Calculated properties

When an O atom (bonded to 2 Ga and 2 Zn; to 1 Ga and 2 Zn without the defect; 2.67 Å from the defect) at interstitial H (charge -1; as a hydroxyl; nearest metals Zn at 2.3 Å, Zn at 2.4 Å, Zn at 2.6 Å, Zn at 2.7 Å and Ga at 3.0 Å) in amorphous Ga-Zn oxide (Ga:Zn = 1:2) is calculated with LAK on r²SCAN geometries (remark: such values missed their lab check; a learned potential made the glass; metals trap two of the electrons, and in HSE06 such forms are almost never as stable as charge +1; includes a lasting rearrangement of the glass), the quadrupole coupling C_Q of ¹⁷O is 1.70 MHz.
We ran TASK on a V_O + NH complex near the a-HfO2/a-In2O3 interface (2.4 Å into the amorphous In2O3 from interface 1) (remark: one site in one model; the glass itself may hold the carrier; the passivant doesn't stay bonded at the defect; includes a wider rearrangement of the stack; the same calculation in HSE06 missed its lab check) and found that its transition level above valence band of amorphous In2O3 (+3/+2) is 0.58 eV and its transition level above valence band of amorphous In2O3 (+2/0) is 1.12 eV.
When an intermediate of the gas-phase ligand exchange Rh(acac)(cod) + AlCl3 → Rh(cod)Cl + Al(acac)Cl2 (singlet, with both the old and the new bonds; acac: acetylacetonate, cod: 1,5-cyclooctadiene) is calculated with ωB97X-D3(BJ), the Al-O distance (bond that the reaction forms) is 1.88 Å and the Al-O Mayer bond order (bond that the reaction forms) is 1.17.
We ran RPBE//r²SCAN+rVV10 on the etch step CCl4(g) → CCl3 (near the surface, with no covalent bond to it) + Cl (on 2 In), where the CCl3 is held as a cation (CCl4 breaking its C-Cl bond) on bare bixbyite In2O3(111) (1.78 nm² cell) (remark: not checked against measurements) and found that its activation barrier (from the adsorbed state) is 0.47 eV, its transition-state energy (relative to the separated reactants) is 0.73 eV, its reverse barrier is 0.23 eV and its overall barrier (largest rise from any state to a later one) is 0.73 eV.